Computed values

| Crystal | Space group | Functional | Result |
|---|---|---|---|
| monoclinic ZrHfS6 | Pm | hybrid DFT (HSE06) | calculated 1L band gap 1.98 eV |
| monoclinic IrInCl6 | C2 | r2SCAN+rVV10 | calculated 1L band gap 2.85 eV; calculated lowest single-layer direct bandgap 2.86 eV; calculated monolayer bandgap with SOC 2.65 eV |
| orthorhombic MoTe2 | Cmce | hybrid DFT (HSE06) | calculated 1L band gap 1.51 eV |
| SbAs2P | Pm | hybrid DFT (HSE06) | calculated 1L band gap 1.34 eV |